Computed values

GaN in P6₃mc, wurtzite, (0001)[1-100] shear under constant 2 GPa hydrostatic tension, other stress components relaxed, stress and strain relative to the hydrostatic state
functional: DFT (r2SCAN)
distance between the Ga-N neighbours that the load stretches most (at 0% shear strain): 1.962 Å
distance between the Ga-N neighbours that the load stretches most (at 1.4% shear strain): 1.962 Å
distance between the Ga-N neighbours that the load stretches most (at 3.5% shear strain): 1.963 Å
distance between the Ga-N neighbours that the load stretches most (at 7% shear strain): 1.966 Å
distance between the Ga-N neighbours that the load stretches most (at 10.5% shear strain): 1.972 Å
distance between the Ga-N neighbours that the load stretches most (at 14% shear strain): 1.980 Å